Simulation summary

| Crystal | Space group | Case | experiment | Method | Calculated VBM–CBM gap [eV] |
|---|---|---|---|---|---|
| monoclinic Zn3Mn2MgS2Se4 | Cm, No. 8 | keeping the MgZn3Cd2S2Se4 lattice | - | hybrid DFT (HSE06) | 2.06 |
| alpha-ferric oxide | R-3c, No. 167 | - | band gap 2.1 eV (300 K) | WC | 0.00 |
| orthorhombic TaSc2PO8 | Cmmm, No. 65 | pressurized to 6 GPa | - | DFT (r2SCAN) | 1.91 |
| triclinic C6H8B2Te4 | P-1, No. 2 | pressurized to 2 GPa | - | GLLB-SC | 2.02 |
| tetragonal SnPt2SrGe | P4/nmm, No. 129 | - | - | r2SCAN+SOC | 0.00 |
| orthorhombic HfNa2Cs2Se4 | C222, No. 21 | keeping the Cs2Ag2HfSe4 lattice | - | DD-PBE0 | 4.06 |
| trigonal ZnHg2SeTe2 | P3m1, No. 156 | - | - | MS2 | 0.00 |
| tetragonal copper thiochromite | I41/amd, No. 141 | (001) in-plane biaxial strain of -2% | unstrained CuCr2S4 (spinel, Fd-3m): band gap 0 eV (metallic, no gap) | DFT (PBEsol) | 0.00 |